DFT results

HfO3Zr2 in No. 190
functional: MACE-MPA-0 (machine-learned potential)
average volume per atom: 12.8 A^3/atom

Al6Nb2Ni3Rh in No. 107, at 5 GPa
functional: SG4
mean density of states in a window of roughly ±0.4 eV centred on EF: 0.467 states/eV per atom

Cd3Hg2S3Se2 in R3m
functional: PET-OMat-S (machine-learned potential)
remark: without LO-TO splitting
maximum zone-center phonon frequency (no LO-TO splitting): 265 1/cm

CaCu2Zr in No. 123
functional: DFT-r2SCAN
formation energy from the elements: -0.07 eV atom⁻¹

Al2BNP2 in No. 8
functional: vdW-DF2
electron band mass: 0.43 m_0

Ga3AlPAs3 in Pmm2, -1.5% uniaxial strain along [010]
functional: PET-OMat-S (machine-learned potential)
average volume per atom: 22.8 A^3/atom

Ba2O6SnTa in No. 123, +1.5% uniaxial deformation along [110]
functional: DFT-r2SCAN
mean density of states in a window of roughly ±0.2 eV centred on EF: 0.096 states/eV per atom
E(ε) − E(0): 2.217 meV atom⁻¹
uniaxial stress (tension positive): 3.264 GPa

In2MgSrZn2 in No. 164
functional: DFT-r2SCAN
crystallographic density Dx: 5.516 g/cm³
average nearest-neighbor distance: 2.875 Å
a: 4.628 Å
cell parameter along the c axis: 7.664 Å
⟨d⟩ from the In site to its 7 NNs: 2.936 Å

CdHg4Te5 in No. 82
functional: DFT-PBEsol
modulus of rigidity (Hill average): 14.00 GPa
modulus of elasticity (Hill average): 37.80 GPa
stiffness matrix element C11: 57.05 GPa
stiffness matrix element C12: 32.06 GPa
stiffness matrix element C13: 36.55 GPa
stiffness matrix element C33: 52.46 GPa
measured: Hg0.8Cd0.2Te (alloy, F-43m): Young's modulus = 48.1 GPa (single crystal, (111) face, Bridgman-grown)

LiOTl in No. 166
functional: r2SCAN+D3(BJ)
formation energy from the elements: -1.39 eV atom⁻¹

MoPt4 in No. 87, +0.5% (001) biaxial strain
functional: DFT-HSE06
average volume per atom: 15.1 A^3/atom

Ni4GaAs3 in P-6m2
functional: DFT-HSE06
calculated bandgap energy: 0.00 eV

BrCdHO in No. 186, +3% (0001) biaxial strain
functional: DFT-r2SCAN
strain along the (0001) plane normal: -3.921 %

YSc2Cu3O6 in C2/m
functional: revTPSS
remark: doubtful
reciprocal of the direction-averaged inverse hole effective mass: 3.829 m_0

Ba3InO5 in No. 140
functional: WC
remark: doubtful: it includes the strain energy of another functional's geometry
formation energy from the elements: -2.27 eV atom⁻¹

AgLaMg4 in No. 123
functional: MACE-MPA-0 (machine-learned potential)
average volume per atom: 24.2 A^3/atom

CdInSrZn2 in No. 44
functional: DFT-r2SCAN
crystallographic density Dx: 6.263 g/cm³
average nearest-neighbor distance: 2.818 Å
a: 4.490 Å
lattice parameter b: 4.517 Å
cell parameter along the c axis: 11.65 Å
⟨d⟩ from the Cd site to its 5 NNs: 2.809 Å

SrGaB2S3O3 in P1
functional: DFT-PBEsol
calculated bandgap energy: 0.00 eV

KHfO3 in C2/m
functional: HSEsol+SOC
average volume per atom: 13.9 A^3/atom

Zr2Ti2CoIrSi4 in C222
functional: DFT-HSE06
average volume per atom: 15.6 A^3/atom

NbO10V3 in No. 6
functional: rVV10
average volume per atom: 12.0 A^3/atom

HfNZr2 in No. 5
functional: DFT-PBEsol
average volume per atom: 17.5 A^3/atom

P3Rb in No. 140
functional: DFT-r2SCAN
a: 7.847 Å
cell parameter along the c axis: 8.844 Å
crystallographic density Dx: 2.176 g/cm³
average nearest-neighbor distance: 2.373 Å

F6MoPb in No. 148
functional: SevenNet-0 (machine-learned potential)
lowest ω_opt(Γ) (< 0 if imaginary): 73.05 1/cm